Calculated properties

When a (110)-cut slab of CsCl (caesium chloride) (about 8 Å thick, with silver in place of the outermost cesium) is calculated with PBE, the electron affinity is 6.23 eV.

We ran HSE06@PBE on a free-standing 2D crystal of Sn2S3Se [Pmn2_1] (N = 2 layers) (remark: doubtful) and found that its electron affinity is 4.97 eV.

We ran r²SCAN on the GaInSb2 (11-20) surface [P3m1] (8.9 Å thick) and found that its electron affinity is 3.81 eV.

When a sheet of PtSe2 is calculated with WC, the electron affinity is 4.34 eV.

When the Al3GaP3As (11-20) surface [R3m] (7.8 Å thick) is calculated with HSE06, the electron affinity is 4.05 eV.

We ran r²SCAN on a free-standing 2D crystal of GeSc2Te4 and found that its electron affinity is 4.49 eV.

We ran RPBE on a neutral Se vacancy (next to 3 Bi) in a sheet of Bi3SbSe3Te3 (20-atom cell) and found that its electron affinity is 4.31 eV.

When a (001) film of LiBr (about 14 Å thick, with Na for the outermost Li) is calculated with PBE+D3(BJ), the electron affinity is 1.39 eV.

When a (001) slab of CdO (cadmium monoxide) [P4_2/mnm] (3.6 Å thick) is calculated with PBEsol+D3, the electron affinity is 4.44 eV.

When a free-standing 2D crystal of Hf3S5Se [R3] (N = 2 layers) is calculated with r²SCAN+D3(BJ), the electron affinity is 5.08 eV.

When the (10-10) surface of PbSn2SSe2 [P-3m1] (14.5 Å film) is calculated with HSE06, the electron affinity is 4.06 eV.

When the (11-20) surface of InGaPSb [P3m1] (8.4 Å film) is calculated with LDA, the electron affinity is 4.11 eV.